First-principles data

According to r2SCAN, AuScS<sub>2</sub> (R-3m) has an average Bader volume of Au of 29.0 Å3, an average Bader volume of Sc of 10.1 Å3 and an average Bader volume of S of 25.9 Å3.
According to r²SCAN+rVV10, C13H13F2NO5 (P-1) has an average Bader volume of C of 8.3 Å3, an average Bader volume of H of 6.0 Å3, an average Bader volume of O of 15.5 Å3, an average Bader volume of N of 6.8 Å3 and an average Bader volume of F of 14.4 Å3.
At the r2SCAN level, CaNiSn (Pnma) shows an average Bader volume of Ca of 14.0 Å3, an average Bader volume of Ni of 20.1 Å3 and an average Bader volume of Sn of 28.3 Å3.
According to r²SCAN+rVV10, Rb<sub>3</sub>LaBi<sub>2</sub>S<sub>6</sub> (C2/m) has an average Bader volume of Rb of 27.8 Å3, an average Bader volume of La of 21.5 Å3, an average Bader volume of Bi of 22.5 Å3 and an average Bader volume of S of 33.0 Å3.
According to r2SCAN, Cu5Ag (Pmmm) has an average Bader volume of Cu of 11.8 Å3 and an average Bader volume of Ag of 15.9 Å3.
At the r2SCAN level, Mg<sub>2</sub>Au (P-62m) shows an average Bader volume of Mg of 7.0 Å3 and an average Bader volume of Au of 44.7 Å3.
According to r2SCAN, CaCu<sub>4</sub>Al<sub>6</sub> (P-6m2) has an average Bader volume of Ca of 13.9 Å3, an average Bader volume of Cu of 23.5 Å3 and an average Bader volume of Al of 10.5 Å3.
At the r2SCAN level, FeRh<sub>4</sub>Zn<sub>3</sub> (Pmmm) shows an average Bader volume of Fe of 10.0 Å3, an average Bader volume of Rh of 16.2 Å3 and an average Bader volume of Zn of 10.5 Å3.
According to r²SCAN+rVV10, trigonal AgCdScCl6 (P-31c, #163) has an average Bader volume of Ag of 19.5 Å3, an average Bader volume of Cd of 15.7 Å3, an average Bader volume of Sc of 9.6 Å3 and an average Bader volume of Cl of 28.5 Å3.
According to r2SCAN, NaCaIrH<sub>6</sub> (F-43m) has an average Bader volume of Na of 8.6 Å3, an average Bader volume of Ca of 13.2 Å3, an average Bader volume of Ir of 19.7 Å3 and an average Bader volume of H of 8.5 Å3.
According to r2SCAN, BiAmV<sub>2</sub>O<sub>8</sub> (I-4m2) has an average Bader volume of Bi of 16.1 Å3, an average Bader volume of Am of 16.8 Å3, an average Bader volume of V of 7.6 Å3 and an average Bader volume of O of 15.4 Å3.
At the r2SCAN level, orthorhombic PbTm2S4 (Pnma, #62) shows an average Bader volume of Pb of 23.9 Å3, an average Bader volume of Tm of 14.4 Å3 and an average Bader volume of S of 28.5 Å3.
At the r2SCAN level, NdMnSbO (P4/nmm) shows an average Bader volume of Nd of 18.6 Å3, an average Bader volume of Mn of 15.2 Å3, an average Bader volume of Sb of 36.1 Å3 and an average Bader volume of O of 13.8 Å3.
According to r2SCAN, Ga<sub>8</sub>Ge (Fmmm) has an average Bader volume of Ga of 17.9 Å3 and an average Bader volume of Ge of 20.1 Å3.
At the r2SCAN level, La<sub>5</sub>PtIn<sub>2</sub> (Pbam) shows an average Bader volume of La of 27.8 Å3, an average Bader volume of Pt of 37.6 Å3 and an average Bader volume of In of 42.0 Å3.
According to r2SCAN, Ti<sub>2</sub>NiC (Cmcm) has an average Bader volume of Ti of 9.2 Å3, an average Bader volume of Ni of 16.6 Å3 and an average Bader volume of C of 13.4 Å3.
At the r2SCAN level, HfTa2N4 (Cmcm) shows an average Bader volume of Hf of 10.4 Å3, an average Bader volume of Ta of 10.3 Å3 and an average Bader volume of N of 11.7 Å3.
According to r²SCAN+rVV10, Au<sub>2</sub>AlTe<sub>3</sub> (Cc) has an average Bader volume of Au of 28.3 Å3, an average Bader volume of Al of 9.2 Å3 and an average Bader volume of Te of 37.2 Å3.
At the r2SCAN level, SrGeV2O8 (C2/m) shows an average Bader volume of Sr of 17.8 Å3, an average Bader volume of Ge of 5.9 Å3, an average Bader volume of V of 7.6 Å3 and an average Bader volume of O of 15.6 Å3.
At the r2SCAN level, YScMg<sub>2</sub>Au<sub>4</sub> (R-3m) shows an average Bader volume of Y of 14.7 Å3, an average Bader volume of Sc of 10.6 Å3, an average Bader volume of Mg of 6.2 Å3 and an average Bader volume of Au of 29.5 Å3.
At the r²SCAN+rVV10 level, ZrSiTe (P4/nmm) shows an average Bader volume of Zr of 14.5 Å3, an average Bader volume of Si of 19.1 Å3 and an average Bader volume of Te of 33.4 Å3.
According to r²SCAN+rVV10, KLiPbCl<sub>4</sub> (P2<sub>1</sub>/m) has an average Bader volume of K of 21.6 Å3, an average Bader volume of Li of 3.3 Å3, an average Bader volume of Pb of 23.6 Å3 and an average Bader volume of Cl of 33.2 Å3.
At the r²SCAN+U level, Na<sub>2</sub>CoPdO<sub>4</sub> (P2/m) shows an average Bader volume of Na of 7.5 Å3, an average Bader volume of Co of 7.6 Å3, an average Bader volume of Pd of 13.0 Å3 and an average Bader volume of O of 12.0 Å3.
According to r²SCAN+rVV10, C<sub>16</sub>H<sub>23</sub>N<sub>3</sub>O<sub>6</sub> (P1) has an average Bader volume of C of 8.4 Å3, an average Bader volume of H of 5.7 Å3, an average Bader volume of O of 15.8 Å3 and an average Bader volume of N of 13.2 Å3.
According to r2SCAN, Pd<sub>9</sub>InAl<sub>2</sub> (P4/mmm) has an average Bader volume of Pd of 16.8 Å3, an average Bader volume of In of 14.6 Å3 and an average Bader volume of Al of 7.2 Å3.
According to r2SCAN, Cu3AgIn (C2/m) has an average Bader volume of Cu of 13.0 Å3, an average Bader volume of Ag of 17.3 Å3 and an average Bader volume of In of 17.6 Å3.
According to r²SCAN+rVV10, Ba4Nd2Cd3Se10 (Cmc21) has an average Bader volume of Ba of 27.4 Å3, an average Bader volume of Nd of 20.0 Å3, an average Bader volume of Cd of 20.7 Å3 and an average Bader volume of Se of 35.5 Å3.
At the r2SCAN level, Cr<sub>2</sub>B (Pnma) shows an average Bader volume of Cr of 9.5 Å3 and an average Bader volume of B of 9.6 Å3.
At the r2SCAN level, Y<sub>4</sub>MgZn<sub>5</sub> (P4/mmm) shows an average Bader volume of Y of 17.5 Å3, an average Bader volume of Mg of 7.2 Å3 and an average Bader volume of Zn of 27.8 Å3.
At the r2SCAN level, MgHfNiCu (F-43m) shows an average Bader volume of Mg of 5.4 Å3, an average Bader volume of Hf of 15.0 Å3, an average Bader volume of Ni of 20.7 Å3 and an average Bader volume of Cu of 19.6 Å3.
At the r2SCAN level, AgGa<sub>5</sub>Sn (P4/mmm) shows an average Bader volume of Ag of 18.6 Å3, an average Bader volume of Ga of 18.8 Å3 and an average Bader volume of Sn of 27.3 Å3.
At the r²SCAN+rVV10 level, Sr<sub>2</sub>Sc<sub>2</sub>Bi<sub>2</sub>P (I4/mmm) shows an average Bader volume of Sr of 22.4 Å3, an average Bader volume of Sc of 12.7 Å3, an average Bader volume of Bi of 55.1 Å3 and an average Bader volume of P of 28.6 Å3.